monoclinic Ca3Sn2Si4O14 (C2/c) | r2SCAN | mean atomic volume: 13.0 Å³ per atom
orthorhombic Ba2LaMnTe5 (Cmc21) | r²SCAN+rVV10 | mean atomic volume: 36.4 Å³ per atom